{"compound": "Cu2 Mn3 O24 P6 Sn1", "space_group": "P1", "method": "r²SCAN+U", "magnitude of the Cu spin magnetic moment with spin-orbit coupling [Bohr magnetons]": 0.70, "total ms (with SOC) [μB per formula unit]": 3.00}
{"compound": "Al2 Ni9 Zr1", "space_group": "P4/mmm", "method": "r2SCAN", "CIE L*": 83, "redness (a*)": 2, "CIELAB b*": 6, "CIELAB chroma C*": 6}